Simulation summary

[SevenNet-l3i5 (machine-learned potential)] (100) Hf2ZrC3 surface [I4/mmm], 9.8 Å film: specific surface energy = 2.98 J m⁻²
[r2SCAN] (110) ScPdCuSn surface [F-43m], 9.1 Å film: specific surface energy = 1.23 J m⁻²
[r2SCAN] Ba3ScHf2O9 [P-3m1], Nb-for-Hf substitution, 1 in 4: energy of substitution = -0.62 eV
[r2SCAN] B1 magnesium selenide, Nb-for-Mg substitution, 1 in 16: M_tot per cell = 2.999 μ_B, maximum spin magnetic moment on a single atom = 2.048 μ_B